Crystal  Space group  System  Theory  Energy of substitution [eV]
Ni3Ta  Pm-3n, no. 223  Cu_Ni defect, 1 in 24  r²SCAN  0.19